Compound, Symmetry, System, Theory, Remark, Result, measured
Zn₂SeTe, P6̄m2, -, MACE-MPA-0 (machine-learned potential), -, GH 8.58 GPa; E_Hill 24.60 GPa; C11 73.60 GPa; C12 58.53 GPa; C13 45.70 GPa; C33 116.2 GPa, -
SrV₂As₂O₁₀, Fdd2, -, r²SCAN, -, magnetic moment per atom 0.13 Bohr magnetons per atom, -
ScB₅N₆, Amm2, -, SevenNet-0+D3(BJ) (machine-learned potential), -, V/N 9.4 Å3/atom, -
Pb₂ZrSnO₆, P4mm, "(100) biaxial strain, ε = -2.25%", GGA-PBEsol, -, reciprocal of the direction-averaged inverse hole effective mass 0.844 m_e; E_strain 14.33 meV atom⁻¹; mean in-plane stress σ∥ (positive = tensile) -7.339 GPa, -
GeSi₂, Imm2, 0.5 GPa, GGA-PBEsol, -, a-axis length 3.899 angstrom; cell length b 11.68 angstrom; unit cell dimension c 5.500 angstrom; density ρ 3.416 g/cm^3; mean nearest-neighbor separation 2.367 angstrom; shortest Si–X distance (X in the first shell) 2.348 angstrom, -
2H-CuGaO₂, P6₃/mmc, -, r²SCAN, -, GH 66.47 GPa; E_Hill 177.0 GPa; C11 260.9 GPa; C12 92.52 GPa; C13 106.5 GPa, -
CaSc₂Si₂O₈, P3̄c1, "(0001) biaxial strain, ε = -0.8%", GGA-PBE, -, E_strain 0.768 meV atom⁻¹; mean in-plane stress σ∥ (positive = tensile) -0.965 GPa, -
19H-SiC, -, "(101̄0) biaxial strain, ε = +1%", GGA-PBE, -, "calculated direct gap Eg,dir 3.060 eV", "unstrained SiC (3C, F-43m): smallest direct gap = 5.8 eV (X5v-X1c critical point transition, assigned with band calculation, reflectivity)"
HfCo₂PdSi₄, Pm, -, GGA-PBE, -, electronic density of states near the Fermi level (within about 0.2 eV) 0.448 states/eV per atom, -
Ni₄AuCuSn₂, R3̄m, -, GGA-PBE, -, E_form -0.12 eV/atom, -
BiSbS₂I₂, Pmn2₁, -, PBE+D3(BJ), -, "lowest zone-center optical phonon frequency (negative if imaginary) 28.34 1/cm; average electronic part of the relative permittivity 10.65; n_avg (long-wavelength limit, mean over directions) 3.263", -
rhombohedral GeSe, -, -, RPBE, doubtful: it relaxed to a cell whose proportions differ from the given one's by over 8%, lowest zone-center optical phonon frequency (negative if imaginary) 116.7 1/cm, -
BaSnHf₂O₆, I4̄2m, -, SevenNet-0 (machine-learned potential), -, lowest zone-center optical phonon frequency (negative if imaginary) -121.6 1/cm, -
calcite-type AlBO3, R-3c, +3% biaxial strain in the (0001) plane, GGA-PBEsol, -, "lowest zone-center optical phonon frequency (negative if imaginary) 306.6 1/cm; average electronic part of the relative permittivity 3.303; n_avg (long-wavelength limit, mean over directions) 1.817; refractive index difference ne − no -0.108", -
ScGaO3, R-3, on the lattice of InGaO3, GGA-PBE, -, mean nearest-neighbor separation 2.028 angstrom; average Sc-site bond length (6 nearest neighbors) 2.176 angstrom, -
WTiO₄, Cmmm, uniaxial [001] strain of +0.5%, GGA-PBE, -, electronic density of states near the Fermi level (within about 0.2 eV) 0.642 states/eV per atom; E_strain 0.206 meV atom⁻¹; uniaxial stress σ (positive in tension) 1.343 GPa, -